Calculations on TiCuGeAs [No. 129] with DFT (r2SCAN) yield a stiffness coefficient c11 of 235 GPa, a stiffness coefficient c12 of 82.1 GPa, a stiffness coefficient c13 of 79.8 GPa, a stiffness coefficient c33 of 171 GPa, a stiffness coefficient c44 of 66.7 GPa and a stiffness coefficient c66 of 92.7 GPa.